DFT results

| formula | symmetry | system | functional | remark | result |
|---|---|---|---|---|---|
| regular C-C bond with added 2 H near the interface of SiO2 on the polar faces of 4H-SiC (model 4) | - | 1.1 Å into the 4H-SiC from interface 1, the Si face, (0001), of 4H-SiC against SiO2 | HSE06 | one site in one model; one charge is only metastable; the defect moves or rebonds away from this site; this method missed its lab check | ε(+1/0) − E_VBM, 4H-SiC -0.24 eV; ε(0/-1) − E_VBM, 4H-SiC 4.56 eV; ε(0/-2) − E_VBM, 4H-SiC 3.59 eV |
| amorphous oxide with a metal composition of In:Ga:Zn = 10:1:1 | - | In atom (bonded to 6 O at 2.08 to 2.39 Å), defect-free, quenched sample 4 | r2SCAN with semicore states | such values missed their lab check, which had only other elements; a learned potential made the glass | ¹¹⁵In quadrupolar coupling constant C_Q 302 MHz |
| C | Fd-3m | Sb on C's site | HSE06 | a further charge may be stable; this method missed its lab check | most positive thermodynamically stable charge state 1 e; lowest stable defect charge state 0.00 e |
| layered hexagonal (held flat) ZnO with Mg on 50% of the cation sites, with the dopants filling adjacent basal planes in turn | - | stress-free, Zn24Mg24O48 cell | r2SCAN+rVV10 | not checked against measurements | a 3.455 Å; lattice parameter c 4.275 Å |
| gaseous SnH2Br2 | - | name: dibromodihydridotin | CCSD(T)//ωB97X-D3(BJ) | not checked against measurements | IP_vert 10.64 eV; adiabatic ionization potential 10.02 eV; vertical electron affinity EA_v 0.07 eV; adiabatic electron affinity (EA_a) 1.51 eV; anion vertical electron detachment energy (VEDE) 2.97 eV |
| rutile TiO2 with 2 Zn for Ti and 4 Ta for Ti in 12 formula units | - | lowest arrangement found, stress-free, space group Cmm2, the ideal rutile cell's axes a ≤ b | PBEsol | not checked against measurements; undoped rutile TiO2 comes out much too soft; includes local shifts around the defects | average a-axis polar displacement of titanium atoms 0.000 Å; mean Ti polar displacement ⟨u_b⟩ 0.000 Å; average polar displacement of Ti along c 0.051 Å; formal-charge ionic polarization 5.1 μC/cm² |
| isolated neutral Cu–Bi atom pair | - | lowest electronic state found, the interaction energy over the bare nuclei's repulsion | scalar-relativistic r2SCAN | not checked against measurements; lacks spin-orbit coupling, which matters here | screening function of the repulsive pair potential at 1.8 Å 0.000161; screening function of the repulsive pair potential at 2 Å -2.06e-05; screening function of the repulsive pair potential at 2.2 Å -0.000106 |
| alpha-Al2O3 | R-3c, no. 167 | pair made of the H interstitial and F at the O position, charge +1, spin 1/2, about C1 symmetry, nucleus: O with 4 Al at 1.86 to 2.00 Å and 1 H at 2.00 Å, 2.0 Å from the atom with the most spin | HSE06 | this charge is never the stable one | ¹⁷O HFC principal value A_ii (lowest in magnitude) -36.1 MHz; ¹⁷O principal hyperfine coupling constant (middle by magnitude) -36.2 MHz; oxygen-17 hyperfine interaction tensor eigenvalue farthest from zero -72.7 MHz; core-polarisation term of the isotropic ¹⁷O HFCC 9.23 MHz |
| InGaZnO4 in the amorphous state | - | O atom (bonded to 1 Ga and 3 Zn; 2.67 Å from the defect) at an O vacancy holding two H (charge +2; as one H on metal and a hydroxyl; the missing O was bonded to 3 In and 1 Zn; nearest metals In at 1.8 Å, Zn at 2.0 Å, In at 2.4 Å, In at 2.6 Å and Ga at 3.5 Å) | r2SCAN | such values missed their lab check; a learned potential made the glass; includes a lasting rearrangement of the glass | ¹⁷O quadrupolar coupling constant C_Q -3.77 MHz; quadrupolar asymmetry parameter η_Q 0.41 |
| one Zr atom on free-standing pristine monolayer 1H-MoS2 | - | at the transition state for passing through | r2SCAN+rVV10 | - | vertical distance from the sheet midplane 0.71 Å; q_Bader(Zr) 1.73 e; Hirshfeld spin moment of Zr 0.00 Bohr magnetons; total magnetic moment 0 Bohr magnetons; shortest Zr–S distance d_min 2.34 Å; shortest Zr–Mo distance d_min 2.54 Å |
| single ruthenium adatom on ruthenium (0001) with germanium on a quarter of the top-layer lattice sites | - | - | PBEsol | the added element's arrangement is assumed | ΔE for adatom–surface atom exchange -2.073 eV |
| beta-Si3N4 | P63/m | Sb on Si's site, charge -1, Sb relaxed off the site, like an interstitial beside a vacancy, no free-carrier scattering, 1e20 defects/cm³, averaged over directions | HSE06 (partly with r2SCAN force constants) + T-matrix and Boltzmann transport | the same calculation in r2SCAN missed its lab check on dopants that give free carriers; the defect's scattering is probably a little low; this method makes the pure crystal's conductivity far too high | lattice thermal conductivity at 300 K with defect scattering from force-constant changes only 95.3 W/(m·K) |
| CH3O–NiSi(010) adsorption system (nickel/silicon surface termination, Miller indices in the b < a < c setting) | - | - | rev-vdW-DF2 | this method missed its lab check | formation energy E_f with respect to gaseous CH4, H2O and H2 -0.18 eV |
| 1T-Ta2CS2 | P-3m1 | r2SCAN structure | PBEsol + Boltzmann transport with a constant relaxation time | the same calculation in r2SCAN missed its lab check on Hall coefficients for a constant mean free path; without dispersion, so weakly bound layers or chains may lie too far apart; the mean Hall coefficient's sign depends on the scattering that is assumed; so anisotropic that a polycrystal's value can lie far from the mean; numerically unsure, as it hardly conducts in one direction | ordinary low-field Hall coefficient R_H for B ∥ a at 295 K (negative for electrons) -0.001 ×10⁻¹⁰ m³/C; ordinary Hall resistivity per unit field ρ_H/B at 295 K for weak B along c (negative for electron-like conduction) -3.04 ×10⁻¹⁰ m³/C; direction-averaged ordinary low-field Hall coefficient R_H at 295 K (negative for electrons) -1.02 ×10⁻¹⁰ m³/C |
| 2H-WSe2 (P63/mmc) with As on 2.08% of the Se sites (6.7×10²⁰ cm⁻³) | - | bulk layered crystal, periodic array of neutral dopants, at the undoped r2SCAN+rVV10 lattice, no spin-orbit coupling | TASK on r2SCAN+rVV10 geometries | not checked against measurements | distance of the Fermi level below the top of the valence band when as many holes are added to the undoped host's rigid bands 0.300 eV; D(E_F) for rigid bands of the pure host at matched hole density 5.4e+21 per eV per cm³ |
| HfO2/SiO2 on Si(001) | - | O atom (bonded to 2 Si at 1.61 to 1.70 Å with an angle of 160°; 1.7 Å from the defect's centre; at the Si/SiO2 interface at the channel's lower face) at a Si dangling bond (backed by two Si and one O) (charge -1; 0.1 Å into the Si from the Si/SiO2 interface at the channel's lower face) in a stack | PBEsol ΔSCF on HSE06 geometries | atoms' shifts narrowly missed their lab check; one small model of the interface | ΔE_B(O 1s) relative to the same atom in the defect-free system -0.91 eV; ΔE_B^initial(O 1s) vs. the same atom without the defect -0.68 eV; ΔE_B^final(O 1s), screening term only, vs. the same atom without the defect -0.23 eV |